Task: estimate the r2SCAN+U+rVV10, with HSE06's ε∞ result for TaFeCa2O6 (R3).
Answer: maximum longitudinal piezoelectric voltage coefficient 51.7 mV m/N, maximum thickness-extensional electromechanical coupling k_t² 20.9 %, maximum thickness-shear electromechanical coupling coefficient k² 13.6 % and maximum energy harvesting figure of merit e31,f²/ε 10.5 GPa